optB88-vdW//r²SCAN+rVV10 gives H2 adsorbed on a full inhibitor layer of 2,2,6,6-tetramethyl-3,5-heptanedione (enol) (bound by Hthd → C11H19O2* + ½ H2; 1.3 per nm²) on bare W(110) (1.48 nm² cell) (remark: r2SCAN+rVV10 missed its lab check on layers' densities and losses) a molecular adsorption energy, E(surface + molecule) − E(surface) − E(molecule) of -0.13 eV. HSE06-D3(BJ)//r²SCAN+rVV10 predicts that diethylzinc adsorbed on a full inhibitor layer of (dimethylamino)trimethylsilane (bound by SiMe3(NMe2) + H* → SiC3H9* + C2H7N; 2.5 per nm²), less one molecule per cell, on amorphous HfO$_{2}$ film surface with an areal OH density of 6.7/nm² (1.19 nm² supercell) (remark: not checked against measurements; one patch of a glass that a learned potential made) has a molecular adsorption energy, E(surface + molecule) − E(surface) − E(molecule) of -1.13 eV. r²SCAN+rVV10 gives the reaction C4H9S* → C4H8S + H* at a full inhibitor layer of diethyl sulfide (bound by Et2S → C4H9S* + ½ H2; 2.7 per nm²) on bare Cu(111) slab (1.48 nm² supercell) a C–H separation at the saddle point for the bond that breaks of 1.56 Å, a C–Cu separation at the saddle point for the bond that breaks of 2.19 Å, a S–Cu separation at the saddle point for the bond that breaks of 2.31 Å, a lower limit of the transition-state imaginary frequency of 1013 cm-1 and a zero-point energy (ZPE) correction to the activation barrier of -0.18 eV. r²SCAN+rVV10 gives the reaction [C2H4S2]H* + MoO2Cl2 → [C2H4S2]MoO2Cl* + HCl at a full inhibitor layer of 1,2-ethanedithiol (bound by ethanedithiol → C2H5S2* + ½ H2; 3.4 per nm²) on bare (100) face of TiN (1.78 nm² supercell) (remark: an unconfirmed saddle; the reference layer relaxed to a lower form) a Bader atomic charge of the S atom taking part in the reaction, at the transition state of -0.50 e, a Bader atomic charge of the H atom taking part in the reaction, at the transition state of 0.35 e, a Bader atomic charge of the Mo atom taking part in the reaction, at the transition state of 2.20 e and a Bader atomic charge of the Cl atom taking part in the reaction, at the transition state of -0.48 e. transition-state theory on optB88-vdW//r²SCAN+rVV10 gives (1-ethyl-1,4-cyclohexadiene)(ethylbenzene)ruthenium adsorbed on amorphous SiO$_{2}$ slab bearing 4.1 surface Si-CH$_{3}$ groups per nm² (A = 1.45 nm², P = 10 Pa) (remark: not checked against measurements; one patch of a glass that a learned potential made; the slab may have a lower form) a lg θ$_{eq}$ for molecular adsorption at 250 °C, with no reactions considered of -5.6. transition-state theory on rev-vdW-DF2//r²SCAN+rVV10 (no better than guessing on published processes) gives the initial uptake of SiCl4 with no inhibitor on clean p(2×2)-reconstructed Ge(100) surface with asymmetric dimers compared with amorphous SiO$_{2}$ bearing 4.1 OH groups per nm² (precursor partial pressure 10 Pa) (remark: this method missed its lab check on sticking probabilities; first steps on ideal surfaces, not a film's selectivity; one patch of a glass that a learned potential made; the limits are for a further step that takes 1 s or no time; the reference surface relaxed to a lower form; the slab has a lower form; this approach missed its lab check on selectivity; uptake on bare Ge may be too low) a lower limit of log₁₀[r$_{uptake}$(bare Ge)/r$_{uptake}$(SiO$_{2}$)] at 600 °C of 0.2, an upper-bound log10 relative uptake rate on clean, unpassivated Ge with respect to SiO$_{2}$ at 500 °C of 4.0 and an upper-bound log10 relative uptake rate on clean, unpassivated Ge with respect to SiO$_{2}$ at 600 °C of 3.6. transition-state theory on rev-vdW-DF2//r²SCAN+rVV10 gives tetrakis(dimethylamido)hafnium adsorbed on a full inhibitor layer of pinacolborane (bound by HBpin + H* → BC6H12O2* + H2; 1.7 per nm²), less one molecule per cell, on NH$_{2}$/NH-terminated amorphous Si$_{3}$N$_{4}$ (4.3 NH$_{2}$/nm², 4.3 NH/nm²) (A = 1.16 nm², P = 10 Pa) (remark: not checked against measurements; crowded by its periodic images; one patch of a glass that a learned potential made; the slab has a lower form; with estimated vibrations) a lg θ$_{eq}$ for molecular adsorption at 250 °C, with no reactions considered of -11.8. optB88-vdW//r²SCAN+rVV10 gives the reaction Ru(tmm)(CO)3 → C7H5O3Ru* + H* (by C-H scission; Ru(tmm)(CO)3 = tricarbonyl(trimethylenemethane)ruthenium) at a full inhibitor layer of acetone (bound by acetone → C3H5O* + ½ H2; 4.4 per nm²) on bare Ru(0001) slab (1.57 nm² supercell) (remark: not checked against measurements; no path to this product was searched; the inhibitors move aside, over an unknown barrier) a reaction energy from the separated reactants to the adsorbed products of 0.49 eV. ωB97M-V//r²SCAN+rVV10 predicts that the reaction O-H* + SiCl4 → O-SiCl3* + HCl on amorphous Al2O3 with 7.2 OH per nm² (1.11 nm² cell) (remark: r2SCAN+rVV10 missed its lab check on barriers; a lower path may exist; an adduct forms first, over the path's highest saddle; one patch of a glass that a learned potential made; other bonds change too; the slab has a lower form) has a transition-state energy (relative to the separated reactants, after an earlier step) of -0.77 eV. optB88-vdW//r²SCAN+rVV10 gives the reaction C2H5O* → C2H4 + OH* at a full inhibitor layer of ethanol (bound by EtOH + OH* → C2H5O* + H2O; 5.7 per nm²) on wz-CoO(0001) with 5.7 bridging OH nm⁻², as a model of the native oxide on cobalt (1.40 nm² supercell) (remark: r2SCAN+rVV10 missed its lab check on layers' densities and losses; the reference surface relaxed to a lower form; this method nearly closes the oxide's gap) a highest energy barrier from a minimum lying on the path itself of 2.05 eV and an E$_{des}$ of the gaseous product of 0.80 eV. transition-state theory on r²SCAN+rVV10 predicts that the reaction Hf(NMe2)4 → C8H23HfN4* + H* (by C-H scission, on the surface's metal atoms; Hf(NMe2)4 = tetrakis(dimethylamido)hafnium) at a full inhibitor layer of butanethiol (bound by BuSH → C4H9S* + ½ H2; 5.0 per nm²), less one molecule per cell, on Mo(110), with half a layer of O in threefold hollows (2×1) (1.82 nm² cell, gas at 10 Pa) (remark: not checked against measurements; a product has no bond to the surface, and might desorb; an unconfirmed saddle; assumes that the H is carried off; the inhibitors move aside, over an unknown barrier; the reference layer relaxed to a lower form; with estimated vibrations) has a log10 of the net rate per site in s⁻¹ at 150 °C, ignoring competing reactions of -17.7, a log10 of the net rate per site in s⁻¹ at 250 °C, ignoring competing reactions of -15.8 and a log10 of the net rate per site in s⁻¹ at 350 °C, ignoring competing reactions of -14.4. transition-state theory on r²SCAN+rVV10 predicts that the reaction MoH2(PhEt)* + H2 → MoH2(H2)* + PhEt on Si(100)-(2×1), with one H on each dimer atom, carrying the product of Mo(PhEt)2 → Mo(PhEt)* + PhEt (with further changes of bonds) (1.18 nm² cell, gas at 10 Pa) (remark: not checked against measurements; a lower path may exist; the precursor's own reaction is doubtful; the products lie above the transition state) has an E$_{a}$(from adsorbed state, 250 °C) in the Arrhenius rate law of 1.75 eV, a log10 of the forward prefactor in s⁻¹ at 250 °C, with the adsorbed state as the initial state of 11.3, a decadic logarithm of the rate coefficient in s⁻¹ for reaction out of the adsorbed state at 250 °C of -5.5 and a lg of the reactive collision probability at the surface at 250 °C of -23.2.